DFT results

| formula | space group | case | functional | strain-induced change in total energy [meV per atom] | uniaxial normal stress (compression negative) [GPa] |
|---|---|---|---|---|---|
| intermetallic Ta₂AlCo₅ | C222, #21 | [100] axis strained by +2.4%, remaining dimensions unchanged | MACE-MPA-0 (machine-learned potential) | 6.785 | 6.950 |
| H₃SBr | R3m, #160 | [11̄00] axis strained uniaxially by +1.5% | PBEsol+D4 | 0.236 | 0.364 |